DFT results

formula  method  result
oxygen chemisorbed on a one-atom-thick rhenium overlayer on the (111) face of palladium  RPA (GPAW)  E_ad of O at 1/4 ML coverage -3.41 eV; ΔE_ads(O, 1/4 → 1/2 ML) -3.41 eV
O* on the Pt monolayer of Pt/Cu/Pd(111) with +0.8% applied strain  the mean of r²SCAN and BEEF-vdW  E_ad of O at 1/4 ML coverage -0.95 eV; ΔE_ads(O, 1/4 → 1/2 ML) -0.29 eV; ΔE_swap of the top two layers with O adsorbed -0.16 eV/atom
chemisorbed oxygen on Sc(0001) with +3% lattice strain  the mean of r²SCAN and BEEF-vdW  E_ad of O at 1/4 ML coverage -6.60 eV; ΔE_ads(O, 1/4 → 1/2 ML) -6.52 eV; differential O chemisorption energy (1/2 → 1 ML) -6.37 eV; work function at 1/4 ML relative to the clean surface 0.03 eV; ω_⊥ of adsorbed O at θ = 1/4 ML 234 cm⁻¹; ΔE_swap of the top two layers with O adsorbed 0.00 eV/atom
O on Ir/Os/Ir(111) (ε = +2%)  the mean of r²SCAN and BEEF-vdW  E_ad of O at 1/4 ML coverage -1.50 eV; ω_⊥ of adsorbed O at θ = 1/4 ML 433 cm⁻¹; ΔE_swap of the top two layers with O adsorbed -0.048 eV/atom
-3%-strained Ru(1 ML)/Pt(111) surface with adsorbed oxygen  r²SCAN (our DFT code, free layers: 2, k points: 12, layers: 4)  E_ad of O at 1/4 ML coverage -3.02 eV
oxygen on a monolayer of Rh on Ag on Au(111)  the mean of r²SCAN and BEEF-vdW  E_ad of O at 1/4 ML coverage -3.04 eV; ΔE_ads(O, 1/4 → 1/2 ML) -2.26 eV; ΔE_swap of the top two layers with O adsorbed 0.83 eV/atom
oxygen on Cu(111) at +2.7% strain  the mean of r²SCAN and BEEF-vdW  E_ad of O at 1/4 ML coverage -1.67 eV; ΔE_ads(O, 1/4 → 1/2 ML) -0.46 eV; differential O chemisorption energy (1/2 → 1 ML) 0.95 eV; work function at 1/4 ML relative to the clean surface 1.01 eV; ω_⊥ of adsorbed O at θ = 1/4 ML 431 cm⁻¹; ΔE_swap of the top two layers with O adsorbed 0.00 eV/atom
O on Pd/Rh/Pd(111) (ε = +4%)  the mean of r²SCAN and BEEF-vdW  E_ad of O at 1/4 ML coverage -1.31 eV; ω_⊥ of adsorbed O at θ = 1/4 ML 384 cm⁻¹; ΔE_swap of the top two layers with O adsorbed -0.23 eV/atom